Simulation summary

| Formula | Space group | Case | Method | Remark | Result |
|---|---|---|---|---|---|
| monoclinic iridium tin telluride IrSnTe | #14 | - | SevenNet-0+D3(BJ) (machine-learned potential) | - | bulk modulus 112 GPa |
| GaAl4PSb4 | R3m | +3% biaxial strain in the (0001) plane | MACE-MPA-0 (machine-learned potential) | without LO-TO splitting | highest zone-center phonon 377 cm-1 |